Compound, Space group, System, Theory, Result
AlSbAs (As fraction 0.891), No. 216, random solid solution, r2SCAN+rVV10, avg. NN spacing (Al–Sb) 2.61 angstrom; avg. NN spacing (Al–As) 2.46 angstrom
Sb2S1.125Se1.875, No. 62, random solid solution, r2SCAN+rVV10, avg. NN spacing (Sb–S) 2.58 angstrom; avg. NN spacing (Sb–Se) 2.70 angstrom
Pd0.746Pt0.254, No. 225, random solid solution, r²SCAN, average first-neighbour Pd–Pd interatomic distance 2.77 angstrom; avg. NN spacing (Pd–Pt) 2.77 angstrom; average first-neighbour Pt–Pt interatomic distance 2.76 angstrom
Ru0.5Co0.5, No. 194, random solid solution, r²SCAN, average first-neighbour Ru–Ru interatomic distance 2.60 angstrom; avg. NN spacing (Ru–Co) 2.60 angstrom; average first-neighbour Co–Co interatomic distance 2.55 angstrom
W0.75Fe0.25, No. 229, random solid solution, r²SCAN, average first-neighbour W–W interatomic distance 2.70 angstrom; avg. NN spacing (W–Fe) 2.68 angstrom; average first-neighbour Fe–Fe interatomic distance 2.64 angstrom
Pb0.255Ca0.745S, No. 225, random solid solution, r2SCAN+rVV10, avg. NN spacing (Pb–S) 2.94 angstrom; avg. NN spacing (Ca–S) 2.86 angstrom
LaRh0.5Pt0.5, Cmcm, random alloy, r²SCAN, avg. NN spacing (La–Rh) 3.06 angstrom; avg. NN spacing (La–Pt) 3.10 angstrom; average first-neighbour Rh–Rh interatomic distance 3.02 angstrom; avg. NN spacing (Rh–Pt) 2.99 angstrom; average first-neighbour Pt–Pt interatomic distance 2.98 angstrom
CuAl0.25Fe0.75S2, No. 122, random solid solution, r²SCAN, avg. NN spacing (Al–S) 2.26 angstrom; avg. NN spacing (Fe–S) 2.26 angstrom
La(Rh0.75Co0.25)2Ge2, No. 139, random solid solution, r²SCAN, avg. NN spacing (Rh–Ge) 2.46 angstrom; avg. NN spacing (Co–Ge) 2.38 angstrom